[HSE06 on r2SCAN+rVV10 geometries] slab model of the tetragonal Hf₀.₅Zr₀.₅O₂ (110) surface (P42/nmc, free-standing, 6 cation layers), indexed on a 3.6 × 3.6 × 5.2 Å cell, Hf and Zr in alternate planes, at +3% biaxial strain, bare, held to its symmetry (remark: not checked against measurements; keeps its phase only while its symmetry is held; the k-mesh can miss a band edge): bulk-referenced electron affinity (average of the two surfaces) = 2.81 eV
[PBEsol ΔSCF on r2SCAN+rVV10 geometries] bare NiSi(010), in the setting Pnma, whose b is the shortest axis, F atom (in F3S; bonded to S; one of 3 alike) of reacted SF6 (split into F3S (on Ni) and 3 × F (on Si)), coverage 0.89 per nm² (remark: its lab check passed, but had no case like this; the thin slab distorts; the surface is metastable, as it has a lower form; other products may be lower): F 1s core-level binding energy relative to EF (calibrated against one experimental peak) = 686.44 eV
[HSE06 on r2SCAN geometries] a-InGaZnO₄ (cooling rate 270 K/ps), metal atom (of those within 4 Å) whose 1s level changes most at interstitial H (charge +1) (remark: such values missed their lab check; a learned potential made the glass; some sites include a lasting rearrangement of the glass): zinc-67 quadrupolar coupling magnitude C_Q averaged across 12 sites where the atom is zinc = 35.4 MHz, minimum absolute nuclear quadrupole coupling constant C_Q of zinc-67 among 12 sites where that atom is zinc = 16.6 MHz, max abs(C_Q) of ⁶⁷Zn over 12 sites where the atom is Zn = 53.1 MHz, 1σ variation over 12 Zn sites in the unsigned ⁶⁷Zn NMR quadrupolar coupling C_Q = 12.1 MHz, size of the quadrupole coupling C_Q of ⁶⁷Zn (mean over the 4 sites where it's bonded to 3 O) = 49.2 MHz, size of the quadrupole coupling C_Q of ⁶⁷Zn (mean over the 7 sites where it's bonded to 4 O) = 30.3 MHz
[rev-vdW-DF2] EtOH adsorbed on bare TiN(100), coverage 0.86 per nm², intact: shortest O-Ti bond length between adsorbate and surface = 2.30 angstrom
[LDA] Si-substituted Pca2₁ HfO₂, 6.25% of cation sites, (111)-oriented film, ε = -1% (biaxial), one Hf₃₀Si₂O₆₄ special quasirandom structure, monodomain, x1 along the long cell axis, x3 along P referenced to fluorite (remark: not checked against measurements): elastic stiffness constant C11 = 376 GPa, elastic stiffness constant C22 = 413 GPa, elastic stiffness constant C33 = 411 GPa, elastic stiffness constant C23 = 156 GPa, elastic stiffness constant C13 = 135 GPa, elastic stiffness constant C12 = 162 GPa
[r2SCAN-D4//ωB97X-D3(BJ)] the gas-phase dissociative electron attachment e⁻ + SnBr → Sn + Br⁻ (remark: not checked against measurements; an atom's spin-orbit lowering may be too small): Eth (thermochemical, 0 K) = 0.15 eV
[r2SCAN with HSE06 band edges] cubic SrTiO3 (space group Pm-3m), C on Sr's site (remark: a further charge may be stable): highest thermodynamically stable charge state = 2 e, minimum stable charge q_min = 0.00 e
[RPBE on rev-vdW-DF2 geometries] one Ca atom on suspended single-layer 1H-NbS₂ with two vertically aligned S vacancies, one per face (remark: the same calculation in r2SCAN+rVV10 missed its lab check; a lower state that displaces an atom of the sheet isn't counted): depth of the deepest binding site below the free-atom energy (positive if bound) = 3.98 eV, energy at the most stable site relative to an adatom on the pristine sheet = 0.56 eV
[HSE06] GeSi3 (space group P-4m2), interstitial Na, an ordered alloy, with the pure elements as reservoirs (remark: a lower state may be missing; not checked against measurements): formation energy ΔEf with the Fermi level at the center of the bandgap = 1.44 eV, thermodynamically stable charge state at EF = E_VBM + Eg/2 = 1 e, E_form at the VBM (q = +1) = 0.98 eV
[scalar-relativistic r2SCAN] an isolated pair of neutral Bi atoms, lowest electronic state found, the interaction energy over the bare nuclei's repulsion (remark: not checked against measurements; lacks spin-orbit coupling, which matters here): screening function at r = 2 Å = 0.000101, screening function at r = 2.2 Å = 6.75e-06, screening function at r = 2.4 Å = -3.96e-05, screening function at r = 2.6 Å = -5.66e-05
[r2SCAN] Ge dangling bond (backed by two Ge and one O) with B in place of the Ge near the interface of Al2O3 on Ge(001), at a depth of 0.8 Å in Ge, measured from interface 1 between its upper (001) face and Al₂O₃ (remark: one site in one model; the defect moves or rebonds away from this site; not checked against measurements): passivation reaction energy (negative if exothermic) exchanging atoms with α-rhombohedral B and Ge (Fermi level at mid-gap of Ge) = -0.41 eV
[rev-vdW-DF2] single Ga atom on S-deficient freestanding monolayer 1H-NbS₂, one S atom removed from the top surface, adsorption minimum, atom coming from beneath the sheet: Bader charge on the Ga atom = 0.65 e, local magnetic moment on the Ga atom from Hirshfeld partitioning = 0.00 Bohr magnetons, N↑ − N↓ = 0 Bohr magnetons, shortest gallium–sulfur distance = 2.65 angstrom, shortest gallium–niobium distance = 3.36 angstrom
[PBEsol + dilute-defect thermodynamics] hexagonal VSi₂ (vanadium disilicide) (space group P6₂22), off-stoichiometric, +0.2 at.% Si (remark: the same calculation in r2SCAN missed its lab check on diffusion in compounds): total effective activation energy (vacancy formation plus migration) for diffusion perpendicular to the c axis by Si vacancies at 300 °C = 3.83 eV, effective activation energy for Si interstitial-mediated diffusion in the basal plane at 300 °C (formation + migration) = 4.40 eV
[PBEsol] H/Ru(0001) (single adatom) (remark: the same calculation in r2SCAN+rVV10 missed its lab check on barriers): lowest hopping diffusion barrier = 0.154 eV
[rev-vdW-DF2//PBE0-D3(BJ)] gas-phase reaction AlH2(MeCp) → AlH + cyclo[C(CH3)CHCH2CHCH] (remark: not checked against measurements): heat of reaction, ΔH, at 298 K = 192.1 kJ/mol
[r2SCAN] IrAl (space group Pm-3m), V on Al's site at the antiphase boundary on (110), with a shift of 1/2[1-11], after sliding sideways from the ideal structure (remark: not checked against measurements; the guest's magnetic state differs between sites): segregation energy at the site closest to the fault plane (negative = bound) = -0.269 eV
[HSE06//r2SCAN+rVV10] Si(100)-(2×1), with one H on each dimer atom, after adsorbing 5.1 HF per nm², removal of one surface atom as SiF3(g), 1.18 nm² cell (remark: not checked against measurements; a rebuilt layer, which a real surface needn't reach; an upper bound): energy cost of removal at the easiest site found, with any ligands abstracted from the surface = 2.82 eV
[scalar-relativistic r2SCAN] pair of neutral Al and Sc atoms in vacuum, spin treatment: unrestricted, state: lowest found (remark: spin-contaminated, so the true ground state's may differ): net number of unpaired spins at a separation of 1.1 Å = 2, net number of unpaired spins at a separation of 2.4 Å = 2
[HISS] V_O in a-In-Ga-Zn-O (In:Ga:Zn = 1:1:2), sample #8, 162 atoms (remark: a learned potential made the glass; not checked against measurements; corrected for the glass's own relaxation): long-range migration enthalpy Em from the ground-state site, q = +2 = 1.89 eV
[r2SCAN-D4//ωB97X-D3(BJ)] the gas-phase abstraction WH2Cp2 + NH2 → WHCp2 + NH3 (remark: the same calculation in ωB97M-V missed its lab check on activation energies; strong spin-orbit coupling is left out): H(TS) − H(separated reactants) at 298 K on the doublet (S = 1/2) surface = -14.8 kJ/mol
[HSE06] 4H-silicon carbide (space group P6₃mc), substitutional F impurity at the C site complexed with a substitutional N impurity at the C site (F_C–N_C), 4H polytype, charge +1, spin 1/2, on the hexagonal site of C and the quasi-cubic site of C, about C1 symmetry, nucleus: F with 1 Si at 1.61 Å, part of the defect, 2.24 Å from the atom with the most spin (remark: this charge is never the stable one): N↑ − N↓ in the atom's Voronoi cell = 0.053 electrons, atomic s spin population ρs (PAW sphere) = 0.002 electrons, Np↑ − Np↓ in the atom's PAW sphere = 0.017 electrons
[scalar-relativistic Hartree-Fock] pair of neutral Ar and Zn atoms in vacuum, zero of energy at infinitely separated atoms, lowest electronic state obtained (remark: not checked against measurements): interaction energy at a separation of 3 Å = 0.296 eV, interaction energy at a separation of 3.25 Å = 0.166 eV, interaction energy at a separation of 3.5 Å = 0.092 eV
[r2SCAN+rVV10] amorphous Si₃N₄ with 4.3 NH₂ and 4.3 NH per 100 Å² of surface, reaction WF6 → WF5* + F* at a full inhibitor layer of acetylacetone (enol) (bound by Hacac + NH2* → C5H7O2* + NH3; 3.4 per nm²), less one molecule per cell,, 1.16 nm² supercell (remark: an unconfirmed saddle; one patch of a glass that a learned potential made; the slab has a lower form): reacting W-N distance at the transition state = 2.03 angstrom, reacting F-Si distance at the transition state = 1.76 angstrom, reacting W-F distance at the transition state = 2.19 angstrom, reacting N-Si distance at the transition state = 2.49 angstrom
[r2SCAN+rVV10] wurtzite Al₀.₆₇Sc₀.₃₃N doped with Ge (6.25% of cation sites), charge-compensated by cation vacancies (2.08% of cation sites), stress-free, Al₂₈Sc₁₆Ge₃N₄₈ SQS supercell, one configuration, monodomain (remark: not checked against measurements): piezoelectric stress constant e33 = 2.52 C/m2, piezoelectric stress constant e31 = -0.57 C/m2, piezoelectric stress constant e15 = -0.25 C/m2, thin-film piezoelectric stress constant e31,f (clamped) = -2.10 C/m2
[r2SCAN ΔSCF] a-InGaZnO (In:Ga:Zn = 2:1:2), Ga atom (neighbours O at 1.85, 1.89 and 1.94 Å; H at 1.54 Å; nearest metal Ga at 2.99 Å; 1.54 Å from the defect) at an O vacancy holding one H (charge +1; as H on metal; the missing O was bonded to 1 In and 2 Ga; nearest metals Ga at 2.1 Å, Ga at 2.4 Å, In at 2.7 Å, Zn at 3.2 Å and Zn at 3.2 Å) (remark: not checked against measurements; a learned potential made the glass; without the cell's charged background, about 0.2 eV higher per unit of positive charge): Ga 2p XPS binding energy shift vs. the mean over Ga atoms in the defect-free film = 0.16 eV
[ωB97M-V//ωB97X-D3(BJ)] gas-phase dissociative ionization e⁻ + Sn(tBu)(NMe2) → Sn(tBu) + NMe2⁺ + 2 e⁻ (remark: not checked against measurements; a ground state's spin is unsure; the ion is taken intact, though it has a lower isomer): Eth (thermochemical, 0 K) = 11.44 eV
[r2SCAN-D4//ωB97X-D3(BJ)] gas-phase dissociative ionization e⁻ + BH2(OSiMe3) → BH(OSiMe3) + H⁺ + 2 e⁻ (remark: not checked against measurements): Eth (thermochemical, 0 K) = 17.74 eV
[LAK on r2SCAN geometries] a-GaZnO (Ga:Zn = 1:1), Zn atom (neighbours O at 1.99, 2.00, 2.02, 2.26 and 2.35 Å; nearest metal Ga at 2.87 Å; 4.2 Å from the defect) at an O vacancy (charge +1; the missing O was bonded to 1 Ga and 2 Zn; nearest metals Ga at 1.5 Å, Zn at 2.1 Å, Zn at 2.2 Å, Ga at 2.9 Å and Ga at 3.2 Å) (remark: a learned potential made the glass; this form is never the stable one in HSE06): s contribution to the local spin moment in the PAW sphere = 0.002 electrons, np↑ − np↓ within the atomic PAW sphere = 0.001 electrons, d contribution to the atomic spin moment inside the PAW sphere = 0.002 electrons
[HSE06 + transition-state theory with a kT/h prefactor] C dangling bond back-bonded to three Si atoms near the Al₂O₃/4H-SiC(0001) interface, 1.0 Å into the 4H-SiC from interface 2, the C face, (000-1), of 4H-SiC against Al2O3, total charge +1, reaction: among the atoms of C-H + H in a bond of the channel, a step that breaks C-Si, C-H and Si-H and forms C-H, C-Si and O-Al (remark: one path at one site in one model; a more direct path may be much lower; this method missed its lab check): log10 of the ZPE-corrected forward rate constant in s⁻¹ at 125 °C = 1.0, log10 of the ZPE-corrected forward rate constant in s⁻¹ at 400 °C = 6.1, log10 of the ZPE-corrected reverse rate constant in s⁻¹ at 125 °C = 6.7, log10 of the ZPE-corrected reverse rate constant in s⁻¹ at 400 °C = 9.5
[HISS] monoclinic HfO2 (space group P21/c), vacancy of Hf, net spin 0 μB at charge 0 and 1 μB at charge -1: ΔQ (0/-1) = 5.45 amu^½ Å, maximum ionic displacement between the 0 and -1 charge states = 0.81 angstrom
[r2SCAN] heavily Te-doped Si₃Ge (P-4m2) with 2.08% substitution on the Si sublattice (7.5×10²⁰ cm⁻³), ordered alloy, periodic array of neutral dopants, site beside 2 Si and 2 Ge, at the undoped r2SCAN lattice, site symmetry mm2, no spin-orbit coupling (remark: not checked against measurements; another form is close in energy, and other methods may prefer it): root-mean-square matrix element for electron scattering by dopants, multiplied by the cell volume, at wavevector transfer 0.57 Å⁻¹ and 0.21 eV from the band edge = 21 eV Å³
[ωB97M-V//r2SCAN+rVV10 with a CCSD(T) cluster correction] OH-terminated a-SiO₂, 4.1 OH/nm², etch step (*O)SiF3 + HF(g) → *OH + SiF4(g) (HF breaking the last Si-O back bond, with a neighbouring group of the surface as the proton's relay; once the site has reacted with 1 HF), starting geometry around one Si atom: Si-F bonds of 1.56, 1.57 and 1.57 Å, Si-O bond of 1.59 Å, in a cell of 1.45 nm² (remark: r2SCAN+rVV10 missed its lab check on barriers; a higher saddle may lie on the way; a lower path may exist; one patch of a glass that a learned potential made; one site of one small amorphous model; the saddle covers only a later part of the step; the saddle covers only part of the step; the surface is metastable, as it has a lower form): reverse activation energy from the adsorbed products = 2.23 eV